Task: estimate the r²SCAN ΔSCF on r²SCAN+rVV10 geometries result for an O atom (in CO2; bonded to C) of reacted CO2 (inserted into a surface Si-O bond) on SiO2 (amorphous, 4.1 surface OH per nm²) (surface coverage 0.69 nm⁻²) (remark: its lab check passed, but had no case like this; one small patch, and a learned potential made the glass; the surface is metastable, as it has a lower form; other products may be lower).
Answer: EB(O 1s) (adsorbate-free surface E_vac = 0, calibrated to one experimental line) 538.43 eV, O 1s BE shift from the substrate signal 0.22 eV, initial-state contribution to the substrate-referenced oxygen 1s binding-energy shift 0.10 eV and ΔBE_final(O 1s) vs. substrate peak 0.12 eV

Q: What does HSE06 ΔSCF on r²SCAN+rVV10 geometries give for a surface O atom (bonded to H and 2 Al, and to Ru of the adsorbate; donating 2 H bonds to O; 0.1 Å above the adsorbate-free surface's top heavy atom) beside the adsorbed product of the step Ru(dmbd)(CO)3 → Ru(dmbd)(CO)2* + CO (dmbd = 2,3-dimethylbutadiene) on (0001)-oriented α-Al2O3 with its surface hydroxylated to 15.3 bridging OH per nm² (surface coverage 0.73 nm⁻²) (remark: its lab check passed, but had no case like this; the product may have lower forms)?
A: The EB(O 1s) (adsorbate-free surface E_vac = 0, calibrated to one experimental line) is 535.63 eV and the O 1s BE shift from the substrate signal is 1.47 eV.

Task: estimate the PBEsol ΔSCF on r²SCAN+rVV10 geometries result for an O atom (bonded to H and C; donating an H bond to F) of intact adsorbed acetic acid on monoclinic HfO2 (-111) surface after fluorination (18.3 × 10¹⁴ F atoms/cm²) (surface coverage 0.76 nm⁻²) (remark: its lab check passed, but had no case like this; the surface is metastable, as it has a lower form; a bond of the surface opens).
Answer: EB(O 1s) (adsorbate-free surface E_vac = 0, calibrated to one experimental line) 540.55 eV and O 1s BE shift from the substrate signal 2.72 eV

Q: What does PBEsol ΔSCF on r²SCAN+rVV10 geometries give for an O atom (in Cl4HOSi2; bonded to H and Si; donating an H bond to O) of the adsorbed product of the step O-Si(SiCl3)Cl2* + H2O → O-Si(SiCl3)Cl(OH)* + HCl (earlier: Si2Cl6 binds at O-H and loses Cl as HCl; SiCl3 = trichlorosilyl) on InGaZnO4 (amorphous, 6.9 surface OH per nm²) (surface coverage 0.86 nm⁻²) (remark: its lab check passed, but had no case like this; one small patch, and a learned potential made the glass; the surface is metastable, as it has a lower form; the product may have lower forms)?
A: The EB(O 1s) (adsorbate-free surface E_vac = 0, calibrated to one experimental line) is 536.71 eV and the O 1s BE shift from the substrate signal is 2.07 eV.